Computed values

When Os at the Ti position in rutile (TiO₂) (charge +1, spin 3/2, about D2h symmetry, nucleus: Ti with 6 O at 1.89 to 2.01 Å, 3.02 Å from the atom with the most spin, mean of 2 alike) is calculated with HSE06 (remark: hardly checked against measurements for such a metal), the ⁴⁷Ti hyperfine matrix eigenvalue with the smallest absolute value is -2.93 MHz, the principal value of A(⁴⁷Ti) with the second-largest magnitude is -3.34 MHz, the principal titanium-47 hyperfine parameter of greatest magnitude is -4.24 MHz and the core-polarization (CP) term of the ⁴⁷Ti contact hyperfine interaction is 0.04 MHz.